First-principles data

formula; symmetry; case; functional; remark; enthalpy of formation [eV/atom]; lab value
monoclinic mercury zinc telluride (Hg₂ZnTe₃); Cc; -; PET-MAD-S 1.6 (machine-learned potential); -; -0.3; -
monoclinic Fe₂Te₃S; Pm; -; GGA-PBE; doubtful: it includes the strain energy of another functional's geometry; -0.2; -
orthorhombic Ge₃Si₇; Imm2; -; GGA-PBE; doubtful: it includes the strain energy of another functional's geometry; 0.0; -
monoclinic Mg₆S₂Se₃Te; Pm; -; LAK; doubtful: it includes the strain energy of another functional's geometry; -1.4; -
Ta3Ge4Si2; C2; -; GGA-PBEsol; -; -0.4; -
trigonal Cd₂MgSeTe₂; P3m1; -; AM05; doubtful: it includes the strain energy of another functional's geometry; -0.6; -
In2GaN3; P3m1; -; PBEsol+D3(BJ); doubtful: it includes the strain energy of another functional's geometry; -0.3; -
rhombohedral potassium scandium oxide (KScO₂); R3̄m; -; DFT-LDA; doubtful: it includes the strain energy of another functional's geometry; -3.1; -
rhombohedral CaMgSiCO₆; R3; -; GGA-PBEsol; -; -2.4; -
monoclinic indium aluminum gallium nitride (InAlGaN₃); Cc; -; GGA-PBEsol; -; -0.7; -
MgMn6Sn3Ge3; P-6m2; -; r2SCAN+rVV10; doubtful: it includes the strain energy of another functional's geometry; -0.1; -
monoclinic Sn₃Ge₅S₄Se₄; Pm; two-dimensional (2D) nanosheet, 1L nanosheet; r2SCAN+rVV10; -; -0.3; -
tetragonal YLuB₄C₄; P4/m; -; GGA-PBEsol; -; -0.5; -
alpha-cristobalite GeO₂; -; -; GGA-PBEsol; doubtful: it includes the strain energy of another functional's geometry; -1.7; GeO2 (phase not stated): formation enthalpy -539.2 kJ/mol
rhombohedral bismuth titanium oxide (BiTiO₃); R3̄c; -; r²SCAN; doubtful: it includes the strain energy of another functional's geometry; -2.2; -
3R-Nb₂CS₂; -; two-dimensional (2D) nanosheet, 1L nanosheet; rev-vdW-DF2; -; -1.0; -
rhombohedral GeSb₂Te₄; R3m; two-dimensional (2D) nanosheet, 1L nanosheet; SevenNet-l3i5 (machine-learned potential); doubtful: it includes the strain energy of another functional's geometry; -0.1; -
rhombohedral Sb₂Se₃; -; two-dimensional (2D) nanosheet, 1L nanosheet; PBE+D4; -; -0.2; -
Ti2SiGe; C2/m; -; PET-OMat-S (machine-learned potential); -; -0.5; -
rhombohedral PdAu intermetallic; R3̄m; -; GGA-PBEsol; -; -0.1; -
orthorhombic indium gallium arsenide (In₂GaAs₃); Imm2; -; GGA-PBE; doubtful: it includes the strain energy of another functional's geometry; -0.3; -
monoclinic MgGeO₂; P2₁/m; -; SevenNet-l3i5 (machine-learned potential); doubtful: it relaxed to a cell whose proportions differ from the given one's by over 8%; -1.7; -
monoclinic HfSn₃Se₂S₆; C2/m; -; GGA-PBEsol; doubtful: it includes the strain energy of another functional's geometry; -0.6; -
rhombohedral Ni₂STe; R3m; -; DFT-LDA; doubtful: it includes the strain energy of another functional's geometry; -0.2; -
tetragonal WGeSi; P4/mmm; -; MACE-MPA-0 (machine-learned potential); -; -0.1; -
monoclinic GeSi₄C; Cm; -; PET-MAD-S 1.6 (machine-learned potential); -; 0.2; -
rhombohedral TaNbCN; R3m; -; GGA-PBE; -; -0.8; -
triclinic SnSi₂GeO₈; P1̄; -; GGA-PBEsol; -; -2.2; -
hexagonal TiB₂; -; -; r²SCAN; -; -1.1; formation enthalpy -304.2 kJ/mol, or -1.051 eV/atom (298 K, nitrogen equilibrium measurements)
monoclinic magnesium mercury zinc oxide (Mg₂HgZn₃O₆); C2; -; MACE-MPA-0+D3(BJ) (machine-learned potential); -; -1.8; -
In2NAs; R3m; -; r²SCAN; doubtful: it includes the strain energy of another functional's geometry; 0.0; -
zinc-blende SiGe; -; -; r2SCAN+rVV10; doubtful: it includes the strain energy of another functional's geometry; 0.0; -